{"formula": "solid Fe(C7H9O2)3 (C7H9O2 has SMILES CC(=O)C1=C([O-])CCC1)", "case": "hypothetical molecular crystal isostructural with its aluminum counterpart, space group P21/c, 4 formula units per primitive cell", "xc": "rev-vdW-DF2", "mean Fe-O bond length [Å]": 2.028, "shortest intermolecular C-H contact [Å]": 2.51, "shortest intermolecular O-H contact [Å]": 2.26, "shortest intermolecular H-H contact [Å]": 2.18, "shortest intermolecular Fe-C contact [Å]": 4.36}